{"compound": "clean Si-Co-Si trilayer-terminated CoSi₂(111)", "system": "Al atom (in C2H5Al; bonded to C, and to 3 Si and 3 Co of the surface) of reacted AlEt3 (split into C2H5Al (on Co and Si) and 2 × C2H5 (on Si)), adsorbed at a surface density of 0.91 × 10¹⁴ per cm²", "method": "r²SCAN ΔSCF on r²SCAN+rVV10 geometries", "remark": "not checked against measurements; other products may be lower", "core-level Al 2p3/2 binding-energy shift (relative to Al bonded to 3 C in gaseous AlEt3, after adding the adsorbate-free surface's work function) [eV]": -1.11, "initial-state part of the Al 2p3/2 shift (relative to Al bonded to 3 C in gaseous AlEt3, after adding the adsorbate-free surface's work function) [eV]": 1.91, "final-state (screening) part of the Al 2p3/2 shift (relative to Al bonded to 3 C in gaseous AlEt3, after adding the adsorbate-free surface's work function) [eV]": -3.02}
{"compound": "deposition reaction Ti(C₆H₆)₂ + Si₂H₆ → TiSi₂ + 2 C₆H₆ + 3 H₂ (solid TiSi₂, all other species gaseous)", "method": "optB88-vdW//rev-vdW-DF2", "remark": "this method missed its lab check, putting depositions too far uphill", "electronic contribution to the reaction energy [eV]": -1.78, "reaction free energy at 200 °C with each gas at 1 bar [eV]": -3.41, "reaction free energy at 300 °C with each gas at 1 bar [eV]": -3.73, "reaction free energy at 400 °C with each gas at 1 bar [eV]": -4.05}
{"compound": "β-Si3N4(0001) with 6.0 NH2 and 6.0 NH per nm², after adsorbing 2.7 HCl per nm²", "system": "1.50 nm² cell", "method": "r²SCAN+rVV10", "pre-modification mean Bader charge of surface N that becomes bonded to 1 added H [e]": -1.57, "final-state mean Bader charge of surface nitrogen bonded to 1 added H [e]": -1.49}
{"compound": "NF3 adsorbed on bare Si(100), with buckled dimers (p(2×2))", "system": "coverage 0.85 per nm², reacted: split into N (on Si) and 3 × F (on Si), 3 F-N bonds opened", "method": "ωB97M-V//r²SCAN+rVV10", "remark": "the same calculation in r2SCAN+rVV10 missed its lab check; other products may be lower", "ΔE_ads, reactive, from the gas phase (exothermic < 0) [eV]": -13.91}
{"compound": "bare (010) face of beta-phase Ga₂O₃", "system": "reaction Ga* + 3 CH3COOH(g) → Ga vacancy holding 3 H + Ga(CH3COO)3(g) at a top Ga atom (originally bonded to 3 O), periodic surface cell, 1.37 nm² in area", "method": "r²SCAN+rVV10", "remark": "this method missed its lab check on which materials etch; the surface is metastable, as it has a lower form", "overall reaction energy, normalized per atom removed [eV]": -3.66}
{"compound": "interstitial O₂ molecule in amorphous In-Ga-Zn oxide (In:Ga:Zn = 1:3:6)", "system": "site: beside a void, form at q = 0: triplet O₂, metal bonds: none on either O", "method": "HISS", "remark": "a learned potential made the glass; not checked against measurements, and a related check on crystals missed; one site in one model", "charge-state transition level (1−/0) under the CBM [eV]": 1.52}
{"compound": "substitutional N at the O site in low-density amorphous InGaZnO₄ (ρ = 5.53 g/cm³)", "system": "replacing O that was bonded to In at 2.13, 2.16, 2.22 and 2.34 Å, Fermi energy at the conduction band edge, with respect to ½N₂ and ½O₂", "method": "DD-PBE0", "remark": "a learned potential made the glass; not checked against measurements, and a related check on crystals missed; one site in one model", "formation energy in charge state +1 [eV]": 6.19, "formation energy in charge state -1 [eV]": 3.34}
{"compound": "gaseous Ru(tfac)2", "system": "tfac: trifluoroacetylacetonato", "method": "PBE0-D3(BJ)", "Ru-O bond length (central atom to ligand) [Å]": 1.997, "intrinsic atomic orbital charge on the central Ru [e]": 1.02, "net atomic charge of the central ruthenium atom by Bader partitioning [e]": 1.30}
{"compound": "orthorhombic ZrSi₂ (131) surface", "space_group": "Cmcm", "system": "outer planes as cut: Si/Zr/Si2/ZrSi at depths of 0.0/0.1/0.2/0.4 Å, axes: 3.7 × 14.8 × 3.7 Å", "expt.": "ZrSi2 (Cmcm): work function = 4.1 eV", "method": "rev-vdW-DF2", "remark": "not checked against measurements", "work function [eV]": 4.45}
{"compound": "gas-phase reaction TeH(SiMe3) → Te + SiHMe3", "method": "ωB97M(2)//PBE0-D3(BJ)", "remark": "not checked against measurements; spin-orbit coupling is treated only roughly", "molar enthalpy of reaction, Δ_rH_m, at 298 K [kJ mol⁻¹]": 170.8}
{"compound": "dissociative electron capture by gaseous Al(O)H to give AlO + H⁻", "method": "r²SCAN-D4//ωB97X-D3(BJ)", "remark": "not checked against measurements", "reaction threshold energy from thermochemistry at 0 K [eV]": 2.28}
{"compound": "amorphous SiO2 with 4.1 OH per nm²", "system": "reaction O-[C4H12NSi]* + Ti(NMe2)4 → O-Ti(NMe2)3* + [C4H12NSi]NMe2 (Ti(NMe2)4 = tetrakis(dimethylamido)titanium) at a full inhibitor layer of bis(dimethylamino)dimethylsilane (bound by SiMe2(NMe2)2 + H* → SiC4H12N* + C2H7N; 2.1 per nm²), 1.45 nm² cell, gas at 10 Pa", "method": "transition-state theory on HSE06-D3(BJ)//r²SCAN+rVV10", "remark": "not checked against measurements; an unconfirmed saddle; one patch of a glass that a learned potential made; the slab has a lower form; with estimated vibrations", "log10(k/s⁻¹) from the adsorbed state at 250 °C": -12.7}
{"compound": "clean Mo(110) surface", "system": "Cl atom (bonded to Mo, and to Mo of the surface; one of 2 alike) of intact adsorbed MoCl5, adsorbed at a surface density of 0.89 × 10¹⁴ per cm²", "method": "r²SCAN ΔSCF on r²SCAN+rVV10 geometries", "remark": "not checked against measurements; may be in another magnetic state; at best metastable, as a reacted form is lower", "Cl 2p3/2 binding energy shift relative to Cl bonded to H in gas-phase HCl (work function of the adsorbate-free surface added) [eV]": -4.17, "ΔBE_initial(Cl 2p3/2) vs. Cl bonded to H in HCl(g), with Φ of the adsorbate-free surface added [eV]": 0.16, "final-state contribution to the Cl 2p3/2 core-level shift relative to Cl bonded to H in gas-phase HCl, with the work function of the adsorbate-free surface added [eV]": -4.33}
{"compound": "B segregated at the Σ9 (221)[11̄0] symmetric tilt grain boundary in fcc Cu", "system": "1 solute atom per 0.77 nm²", "method": "DFT-r2SCAN", "remark": "not checked against measurements", "energy change on moving the solute from an interstitial site in bulk Cu to its most stable site on either fracture surface [eV]": -0.67}
{"compound": "AlMeCl2 adsorbed on amorphous Al2O3 with 7.2 OH per nm²", "system": "non-dissociative adsorption, θ = 0.90 nm⁻²", "method": "HSE06-D3//r²SCAN+rVV10", "remark": "not checked against measurements; one small patch, and a learned potential made the glass; counts from the monomer, though the vapour can be largely dimers; the surface is metastable, as it has a lower form", "adsorbate binding energy E_b (more negative = stronger binding) [eV]": -2.53}
{"compound": "a stack of amorphous HfO2 between Ru(0001) electrodes", "system": "interface 2", "method": "DFT-r2SCAN", "remark": "one small model of the interface; the same calculation in HSE06 failed its lab check", "electron barrier height Φ_B,n at the electrode/oxide interface [eV]": 2.17}
{"compound": "cubic AlRu", "space_group": "Pm3̄m", "system": "C hopping between interstitial positions, highest-energy TS for 3D migration, C coordination: 2 Ru + 2 Al", "method": "DFT-r2SCAN", "shortest C-Ru interatomic distance [Å]": 1.82, "shortest C-Al interatomic distance [Å]": 2.04, "distance from C to the nearest ideal Ru lattice site [Å]": 1.58, "jump length of C [Å]": 1.49}
{"compound": "SiClCH₂CHCH₂(ads) → SiCH₂CHCH₂(ads) + Cl(ads) on Si-terminated PtSi(011) (axes b < a < c)", "method": "harmonic transition-state theory on optB88-vdW//rev-vdW-DF2", "remark": "the same calculation in rev-vdW-DF2 missed its lab check on barriers; the barrier may be far too high, as the path may not begin at the reactant's lowest pose", "log10 k_f(200 °C) in s⁻¹": 5.8, "log10 k_f(300 °C) in s⁻¹": 7.0, "log10 k_f(400 °C) in s⁻¹": 7.8, "log10 of the backward rate constant in site⁻¹ s⁻¹ at 300 °C and unit coverages": 5.7}
{"compound": "interstitial H near the interface of Al2O3 on As-terminated In0.5Ga0.5As(001)", "system": "1.6 Å into the In0.5Ga0.5As from interface 2, the lower As-terminated (001) face of In0.5Ga0.5As against Al2O3, bonded to 1 As at charge +1, bonded to 1 As at charge -1, Fermi level at the VBM of In0.5Ga0.5As, against H2 molecules", "method": "DFT-HSE06", "remark": "one site in one model; its depth differs with its charge; not checked against measurements", "defect formation energy in charge state -1 [eV]": 0.88}
{"compound": "clean Rh(111) surface", "system": "surface Rh atom (bonded to H and 9 Rh, and to C and B of the adsorbate; 0.1 Å above the adsorbate-free surface's top heavy atom; one of 3 alike) beside intact adsorbed BMe3, adsorbed at a surface density of 1.01 × 10¹⁴ per cm²", "method": "r²SCAN ΔSCF on r²SCAN+rVV10 geometries", "remark": "its lab check passed, but had no case like this", "Rh 3d5/2 BE (vs. E_F, one-point calibration to experiment) [eV]": 307.03, "rhodium 3d5/2 core-electron binding energy shift (ΔCEBE) from the same level in the substrate [eV]": -0.19, "initial-state contribution to the Rh 3d5/2 core-level shift relative to the substrate peak [eV]": -0.30, "ΔBE_final(Rh 3d5/2) vs. substrate peak [eV]": 0.11}
{"compound": "bond scission in CH₂C(C)CHC* to give CH₂CCHC* and a carbon adatom on Ru(0001) with a pre-existing oxygen adlayer of 9.8 atoms per nm²", "system": "slab area 1.02 × 10⁻¹⁴ cm² per cell", "method": "optB88-vdW//rev-vdW-DF2", "remark": "the same calculation in rev-vdW-DF2 missed its lab check on clean surfaces' barriers; the layer rearranges into a higher form than its reference, and a lower one may exist; the barrier may be too high, as the path starts above the reactants' lowest state", "barrier height from the adsorbed reactant to the transition state [eV]": 2.03, "reverse reaction barrier with respect to separately adsorbed products [eV]": 0.93}
{"compound": "clean TiN(100) surface", "system": "reaction RuO4 → RuO4* (between the inhibitors) at a full inhibitor layer of acetylacetone (enol) (bound by Hacac → C5H7O2* + ½ H2; 3.4 per nm²), 1.78 nm² of surface per supercell", "method": "r²SCAN+rVV10", "remark": "not checked against measurements; other bonds change too", "reaction energy from the separated reactants to the adsorbed products [eV]": -3.72}
{"compound": "wurtzite-type Zn₀.₆₇Mg₀.₃₃O containing Al at 8.33% of cation sites and charge-balancing cation vacancies at 4.17% of cation sites", "system": "single-domain, fully relaxed Zn₂₆Mg₁₆Al₄O₄₈ supercell, one special quasi-random structure", "method": "DFT-r2SCAN", "remark": "not checked against measurements", "piezoelectric constant e33 [C/m2]": 1.64, "piezoelectric constant e31 [C/m2]": -0.60, "piezoelectric constant e15 [C/m2]": -0.44, "e31,f piezoelectric coefficient of a substrate-clamped film [C/m2]": -1.63}
{"compound": "GaN", "system": "Si on the Ga site complexed with an interstitial F atom (Si_Ga–Fᵢ), lowest formation energy configuration for each q", "method": "DFT-HSE06", "remark": "not checked against measurements", "formation energy relative to the unstrained crystal at -1.5% hydrostatic volume strain, defect charge 0 [meV]": 40, "formation energy relative to the unstrained crystal at +1.5% hydrostatic volume strain, defect charge 0 [meV]": -38, "E_form(ε_biax = -2%) − E_form(ε_biax = 0), (001) plane, q = 0 [meV]": 81, "E_form(ε_biax = +2%) − E_form(ε_biax = 0), (001) plane, q = 0 [meV]": -74, "formation enthalpy change of the defect in charge state 0 with uniaxial loading along [100] to -1% strain, preferred orientation [meV]": 11, "formation enthalpy change of the defect in charge state 0 with uniaxial loading along [100] to +1% strain, preferred orientation [meV]": -18}